BaSr2FeO5, (010) film, about 12 Å thick (on the ordered crystal's own axes), with Se for the outermost O / r2SCAN (remark: doubtful) / DOS within ~0.2 eV of EF: 0.149 states/eV per atom / spin polarisation of the electronic states near the Fermi level: 18.60 %
CoPtSe₄ [C2/m, no. 12] / r²SCAN+rVV10 / DOS within ~0.2 eV of EF: 0.289 states/eV per atom
VMo₃, thin film exposing the (010) face, thickness ≈ 9 Å, indexed as {110} in the underlying cubic cell, Ta substituted for the outermost V / HSE06 / DOS within ~0.2 eV of EF: 0.539 states/eV per atom
(010) SrLaO₄ surface [Cm, no. 8], 4.1 Å thick film / BLYP / DOS within ~0.2 eV of EF: 1.236 states/eV per atom
(100) CuInSn surface [P4/nmm, no. 129], 11.2 Å thick film / LDA (remark: doubtful) / DOS within ~0.2 eV of EF: 0.451 states/eV per atom
(101̄0) Fe₆SiGe₂ surface [P6̄2m, no. 189], 22.3 Å thick film / BEEF-vdW / DOS within ~0.2 eV of EF: 0.666 states/eV per atom / spin polarisation of the electronic states near the Fermi level: -56.23 % / maximum site-projected spin moment: 2.515 Bohr magnetons
(100) BaPd₂Ag₄ surface [I4/mmm, no. 139], 7.0 Å thick film / PBEsol / DOS within ~0.2 eV of EF: 0.246 states/eV per atom
(101) Ba₂La₄As₃N₂ surface [I4/mmm, no. 139], 9.5 Å thick film / HSE06 / DOS within ~0.2 eV of EF: 0.454 states/eV per atom
TiZn₃, thin film exposing the (0001) face, roughly 8 Å in thickness, outermost Zn sites occupied by Cd / PBEsol / DOS within ~0.2 eV of EF: 0.665 states/eV per atom / spin polarisation of the electronic states near the Fermi level: 14.53 % / maximum site-projected spin moment: 1.032 Bohr magnetons
(100) Gd₂Au₂Sn surface [P4/mbm, no. 127], 3.9 Å thick film / r2SCAN (remark: doubtful) / DOS within ~0.2 eV of EF: 0.551 states/eV per atom
(112̄0) SrCa₃Cu₄ surface [P3m1, no. 156], 8.3 Å thick film / r2SCAN (remark: doubtful) / DOS within ~0.2 eV of EF: 0.601 states/eV per atom
Sc3Pt2Ga3, (10-10) film, about 12 Å thick (on the ordered crystal's own axes), with Ir for the outermost Pt / r2SCAN / DOS within ~0.2 eV of EF: 0.545 states/eV per atom
BaAg₅Zn₂ [Immm, no. 71] / mBEEF / DOS within ~0.2 eV of EF: 0.404 states/eV per atom
Rh2Pd13 [P-1], (100) surface, 9.0 Å film / PBEsol / DOS within ~0.2 eV of EF: 1.935 states/eV per atom / spin polarisation of the electronic states near the Fermi level: -3.27 % / maximum site-projected spin moment: 0.491 Bohr magnetons
MgSnP, thin film exposing the (101̄1) face, ca. 8 Å thick, in the ordered crystal's own setting, outermost Sn sites occupied by Pb / HSEsol / DOS within ~0.2 eV of EF: 0.413 states/eV per atom
(010) Pd₃Te₂ surface [Ibam, no. 72], 10.9 Å thick film / HSE12 / DOS within ~0.2 eV of EF: 0.479 states/eV per atom
Ta3As [I-4], (110) surface, 14.5 Å film / r²SCAN+SOC / DOS within ~0.2 eV of EF: 0.620 states/eV per atom
Fe2PdNi6, (001) film, about 7 Å thick (on the ordered crystal's own axes), with Co for the outermost Ni / PBEsol / DOS within ~0.2 eV of EF: 1.310 states/eV per atom / spin polarisation of the electronic states near the Fermi level: -73.20 % / maximum site-projected spin moment: 2.752 Bohr magnetons
Ru₄Ni₃ [C2/m, no. 12] / r²SCAN+rVV10 / DOS within ~0.2 eV of EF: 1.033 states/eV per atom
Zr₂TaFe, thin film exposing the (110) face, approximately 9 Å thick / HSE06 / DOS within ~0.2 eV of EF: 0.523 states/eV per atom / spin polarisation of the electronic states near the Fermi level: -14.89 %
NiSn [P6/mmm, no. 191] / r2SCAN / DOS within ~0.2 eV of EF: 0.598 states/eV per atom
(110) TaNb₂Mn₃ surface [P4/mmm, no. 123], 8.6 Å thick film / PBEsol / DOS within ~0.2 eV of EF: 0.837 states/eV per atom / spin polarisation of the electronic states near the Fermi level: -25.92 % / maximum site-projected spin moment: 1.395 Bohr magnetons
(110) ZrPd₄Zn₅ surface [P4/mmm, no. 123], 8.7 Å thick film / r²SCAN+SOC / DOS within ~0.2 eV of EF: 0.490 states/eV per atom
(110) Heusler YCu₂In surface, 9.2 Å thick film / r²SCAN+SOC (remark: doubtful: the cells may differ in a second way, such as a distortion that only some of them made, so their differences needn't come from the stated change) / DOS within ~0.2 eV of EF: 0.535 states/eV per atom